When a Nb$_{C}$ center in 3C-SiC (1E20 defects/cm3 of charge +3, Nb shifted off its lattice site (interstitial-like, adjacent vacancy), phonon scattering by carriers not included) is calculated with r2SCAN + T-matrix and Boltzmann transport (remark: this method missed its lab check on dopants that give free carriers), the average inverse relaxation time for phonon-defect scattering at 2 THz (mass term only) is 0.66 ns⁻¹, the average inverse relaxation time for phonon-defect scattering at 3 THz (mass term only) is 4.8 ns⁻¹, the average inverse relaxation time for phonon-defect scattering at 4 THz (mass term only) is 28 ns⁻¹, the average inverse relaxation time for phonon-defect scattering at 6 THz (mass term only) is 350 ns⁻¹, the average inverse relaxation time for phonon-defect scattering at 8 THz (mass term only) is 98 ns⁻¹ and the average inverse relaxation time for phonon-defect scattering at 12 THz (mass term only) is 68 ns⁻¹.

When a Ca$_{Al}$ center in sapphire (Al$_2$O$_3$) (-1 charge state, 1 × 10²⁰ defects per cm³, excluding phonon scattering by free carriers) is calculated with PBEsol (partly with r2SCAN force constants) + T-matrix and Boltzmann transport (remark: the same calculation in r2SCAN missed its lab check on dopants that give free carriers), the average inverse relaxation time for phonon-defect scattering at 2 THz (mass term only) is 0.020 ns⁻¹, the average inverse relaxation time for phonon-defect scattering at 3 THz (mass term only) is 0.12 ns⁻¹, the average inverse relaxation time for phonon-defect scattering at 4 THz (mass term only) is 0.46 ns⁻¹, the average inverse relaxation time for phonon-defect scattering at 6 THz (mass term only) is 5.6 ns⁻¹, the average inverse relaxation time for phonon-defect scattering at 8 THz (mass term only) is 23 ns⁻¹ and the average inverse relaxation time for phonon-defect scattering at 12 THz (mass term only) is 16 ns⁻¹.